DFT results

1. Si(100)-(2×1):H,NH2 with one of each on every dimer and all NH2 along the same edge of the row, Cl atom (bonded to Ta; one of 5 alike) of intact adsorbed TaCl5, coverage = 0.85/nm2: r2SCAN ΔSCF on r2SCAN+rVV10 geometries (remark: its lab check passed, but had no case like this; less sure, as electrons probably drifted into a level that the hole pulls down) Cl 2p3/2 core ionization energy (relative to the vacuum level of the surface with no adsorbate, calibrated using one experimental peak) 203.40 eV
2. non-crystalline SiO2 carrying 4.1 OH per nm² of surface, Cl atom (in Cl3Nb; bonded to Nb; accepting an H bond from O; Cl-Nb 2.34 Å; one of 2 alike) of the adsorbed product of the step O-H* + O-NbCl4* → (O)2NbCl3* + HCl (earlier: NbCl5 binds at O-H and loses Cl as HCl), coverage = 0.69/nm2: PBEsol ΔSCF on r2SCAN+rVV10 geometries (remark: its lab check passed, but had no case like this; one small patch, and a learned potential made the glass; the surface is metastable, as it has a lower form; the product may have lower forms) Cl 2p3/2 core ionization energy (relative to the vacuum level of the surface with no adsorbate, calibrated using one experimental peak) 205.27 eV
3. bare C54-TiSi2(001), Cl atom (bonded to Ti of the surface; one of 2 alike) of reacted SnCl4 (split into Cl2Sn (on Si and Ti) and 2 × Cl (on Ti)), coverage 0.64 per nm²: r2SCAN ΔSCF on r2SCAN+rVV10 geometries (remark: its lab check passed, but had no case like this; the thin slab distorts; the surface is metastable, as it has a lower form; other products may be lower) Cl 2p3/2 core-level binding energy (CLBE, Fermi-level reference, aligned to one measured peak) 197.96 eV
4. clean MgO(100), Cl atom (in Cl3Ti; bonded to Ti, and to Mg of the surface) of the adsorbed product of the step TiCl4 → TiCl3* + Cl*, coverage = 0.71/nm2: PBEsol ΔSCF on r2SCAN+rVV10 geometries (remark: its lab check passed, but had no case like this; the product may have lower forms) Cl 2p3/2 core ionization energy (relative to the vacuum level of the surface with no adsorbate, calibrated using one experimental peak) 202.57 eV
5. bare Cu(111), Cl atom (bonded to Si) of intact adsorbed SiCl3, coverage 1.14 per nm²: r2SCAN ΔSCF on r2SCAN+rVV10 geometries (remark: its lab check passed, but had no case like this) Cl 2p3/2 core-level binding energy (CLBE, Fermi-level reference, aligned to one measured peak) 199.08 eV
6. pristine Rh(111), Cl atom (in Cl2MoO; bonded to Mo, and to Rh of the surface) of reacted MoOCl4 (split into Cl2MoO (on Rh) and 2 × Cl (on Rh)), coverage = 1.01/nm2: r2SCAN ΔSCF on r2SCAN+rVV10 geometries (remark: its lab check passed, but had no case like this; other products may be lower) Cl 2p3/2 core-level binding energy (CLBE, Fermi-level reference, aligned to one measured peak) 198.73 eV
7. bare Ir(111), Cl atom (bonded to In) of intact adsorbed InCl3, coverage 0.98 per nm²: PBEsol ΔSCF on r2SCAN+rVV10 geometries (remark: its lab check passed, but had no case like this; at best metastable, as a reacted form is lower; a charge-transfer final state, so the main line may lie higher) Cl 2p3/2 core-level binding energy (CLBE, Fermi-level reference, aligned to one measured peak) 197.80 eV
8. HfO2(-111) (monoclinic, clean surface), Cl atom (bonded to Hf of the surface) of the adsorbed product of the step TiCl3* → TiCl2* + Cl* (earlier: TiCl4 dissociates at its bond to Cl), coverage = 0.76/nm2: PBEsol ΔSCF on r2SCAN+rVV10 geometries (remark: its lab check passed, but had no case like this; the product may have lower forms) Cl 2p3/2 core ionization energy (relative to the vacuum level of the surface with no adsorbate, calibrated using one experimental peak) 203.41 eV